Simulation summary

Sr-site Ba (4-fold site) in tetragonal Sr3Mg2 (P4/mbm) (on 1 of 18 sublattice sites) was studied in r2SCAN+SOC, where its electronic density of states near the Fermi level (within about 0.4 eV) equals 0.970 states/eV per atom.
Within optPBE-vdW, hexagonal La2RuIr3 (P6_3/mmc) is found to have an electronic density of states near the Fermi level (within about 0.4 eV) of 0.800 states/eV per atom.
A neutral interstitial N atom in tetragonal BaAgGa6 (P4/mmm) (periodic cell with 32 atoms) was studied in PBEsol (remark: doubtful: the average over energy may be far from the value at the Fermi level itself, and can even change the other way), where its electronic density of states near the Fermi level (within about 0.4 eV) equals 0.283 states/eV per atom.
Within PBEsol, a neutral Al-on-Cu antisite (next to 8 Cu) in orthorhombic VCu5Al2 (Pmmm) (periodic cell with 32 atoms) is found to have an electronic density of states near the Fermi level (within about 0.4 eV) of 0.468 states/eV per atom, a total spin magnetic moment of the cell of 0.000 μB and a maximum site-projected spin moment of 0.868 μB.
The neutral Fe vacancy (site 2 of 6) in orthorhombic MnFe14Co (Cmmm) (periodic cell with 32 atoms) was studied in r2SCAN, where its electronic density of states near the Fermi level (within about 0.4 eV) equals 0.724 states/eV per atom, its spin polarisation in the vicinity of the Fermi level equals -57.76 %, its total spin magnetic moment of the cell equals 82.62 μB and its maximum site-projected spin moment equals 3.383 μB.
Within PBEsol, Ca-site Pb in tetragonal CaYSe2 (P4/mmm) (on 1 of 8 sublattice sites) is found to have an electronic density of states near the Fermi level (within about 0.4 eV) of 0.300 states/eV per atom.
tetragonal UAsSb (P4/nmm) was studied in SOGGA11, where its electronic density of states near the Fermi level (within about 0.4 eV) equals 1.954 states/eV per atom and its maximum site-projected spin moment equals 1.589 μB.
Within r2SCAN, Zn substituting for Ga in Ca6MgGa (C2/m) (1 in 4) is found to have an electronic density of states near the Fermi level (within about 0.4 eV) of 0.823 states/eV per atom.
Within r2SCAN, hexagonal Fe3Ni13 (P-6m2) is found to have an electronic density of states near the Fermi level (within about 0.4 eV) of 0.793 states/eV per atom, a spin polarisation in the vicinity of the Fermi level of -63.85 % and a maximum site-projected spin moment of 3.101 μB.
Within r2SCAN+rVV10, orthorhombic Cr15Sb (Immm) (close dopant pair) is found to have an electronic density of states near the Fermi level (within about 0.4 eV) of 0.779 states/eV per atom.
A neutral Mg-on-Sn antisite (site 2 of 4) in tetragonal MgLa2Sn9 (P4/mmm) (periodic cell with 24 atoms) was studied in optB86b-vdW, where its electronic density of states near the Fermi level (within about 0.4 eV) equals 0.542 states/eV per atom.
Within PBEsol, the neutral Ni vacancy in tetragonal Pd2NiZn (P4/mmm) (periodic cell with 32 atoms) is found to have an electronic density of states near the Fermi level (within about 0.4 eV) of 0.959 states/eV per atom, a spin polarisation in the vicinity of the Fermi level of -35.64 %, a total spin magnetic moment of the cell of 3.891 μB and a maximum site-projected spin moment of 0.608 μB.
Within HSEsol, a neutral Mg-on-Ca antisite in CaMgIn (P31m) (27-atom cell) is found to have an electronic density of states near the Fermi level (within about 0.4 eV) of 0.467 states/eV per atom.
A neutral Pd-on-Cu antisite in orthorhombic Y4Pd3Cu (Pmm2) (periodic cell with 32 atoms) was studied in PBEsol, where its electronic density of states near the Fermi level (within about 0.4 eV) equals 0.665 states/eV per atom.
Within r2SCAN, Pt-site Au (site 1 of 3) in orthorhombic V2RhPt5 (Pbam) (on 1 of 20 sublattice sites) (remark: doubtful) is found to have an electronic density of states near the Fermi level (within about 0.4 eV) of 0.899 states/eV per atom, a spin polarisation in the vicinity of the Fermi level of 57.51 %, a total spin magnetic moment of the cell of 8.26 μB and a maximum site-projected spin moment of 1.680 μB.
Within PBEsol, a neutral Ti-on-Al antisite in tetragonal TiAl (I4_1/amd) (periodic cell with 36 atoms) is found to have an electronic density of states near the Fermi level (within about 0.4 eV) of 0.768 states/eV per atom.